Crystal & Symmetry & Theory & Result \\
\hline
RhPd6Au & No. 123 & r2SCAN & n(Rh 4d) per atom summed over filled states 8.1; EF-referenced center of mass of the occupied Rh 4d partial DOS -2.54 eV; n(Pd 4d) per atom summed over filled states 9.3; EF-referenced center of mass of the occupied Pd 4d partial DOS -2.59 eV; n(Au 5d) per atom summed over filled states 9.7; EF-referenced center of mass of the occupied Au 5d partial DOS -4.07 eV \\
La3Ir3Si & No. 12 & r2SCAN & n(La 5d) per atom summed over filled states 2.1; EF-referenced center of mass of the occupied La 5d partial DOS -2.44 eV; n(La 4f) per atom summed over filled states 0.2; EF-referenced center of mass of the occupied La 4f partial DOS -1.91 eV; n(Ir 5d) per atom summed over filled states 8.1; EF-referenced center of mass of the occupied Ir 5d partial DOS -2.50 eV \\